{"compound": "amorphous InGaZnO4 with a low mass density of 5.24 g cm⁻³", "system": "Ga atom (bonded to 5 O; 3.99 Å from the defect) at interstitial H (charge +1; as a hydroxyl; nearest metals Ga at 2.4 Å, In at 2.6 Å, Zn at 3.2 Å, Zn at 3.4 Å and Ga at 3.8 Å)", "method": "r²SCAN", "remark": "not checked against measurements; a learned potential made the glass; the structure isn't a minimum in HSE06; without the cell's charged background, about 0.2 eV higher per unit of positive charge; with the core hole its sign may differ", "initial-state ΔBE(Ga 1s) vs. the Ga mean in the defect-free film [eV]": 0.21, "ΔEB(Ga 1s, initial state) with respect to the same site in the defect-free cell [eV]": -0.07}
{"compound": "amorphous Ga2O3", "system": "Ga atom (bonded to 5 O; 2.31 Å from the defect) at interstitial H (charge +1; as a hydroxyl; nearest metals Ga at 2.3 Å, Ga at 2.4 Å, Ga at 2.4 Å, Ga at 2.8 Å and Ga at 3.0 Å)", "method": "r²SCAN", "remark": "not checked against measurements; a learned potential made the glass; without the cell's charged background, about 0.2 eV higher per unit of positive charge; with the core hole its sign may differ", "initial-state ΔBE(Ga 1s) vs. the Ga mean in the defect-free film [eV]": 0.10, "ΔEB(Ga 1s, initial state) with respect to the same site in the defect-free cell [eV]": 0.45}